monoclinic Ga$_2$S$_3$, (010) slab, 12.6 Å film by PBE0@PBE -> calculated E$_{gap}$ 3.83 eV [observed: bulk Ga2S3 (Cc): band gap = 2.8 eV]
tetragonal SrMoO$_4$, (001) slab, 6.1 Å film by r2SCAN -> surface energy 0.51 J m-2
AuBi$_2$, thin film exposing the (111) face, about 8 Å thick, with Ag for the outermost Bi by r2SCAN+rVV10 -> N(E) within ~0.2 eV of E$_F$ 0.437 states/eV per atom
TaSiC2 [P3m1], As substituting for C (next to 4 Ta), 1 in 16 by PET-MAD-S 1.6 (machine-learned potential) -> substitution energy E$_{sub}$ 2.20 eV
TiSn$_2$S$_6$ [C2/m, #12], freestanding sheet, 1 layer by AM05 (remark: doubtful: it includes the strain energy of another functional's geometry) -> enthalpy of formation -0.66 eV per atom
ReTe$_2$ [Pa$\bar{3}$, #205], (110) slab, 4.6 Å film by PET-OMAD-S (machine-learned potential) -> surface energy 0.81 J m-2
ordered Ga$_{0.25}$Al$_{0.75}$As [Amm2, #38] by PBEsol -> enthalpy of formation -0.40 eV per atom
PbCd$_2$Zn$_3$Se$_6$ [Cm, #8] by PBE -> hole effective mass (harmonic mean over directions) 1.281 m_e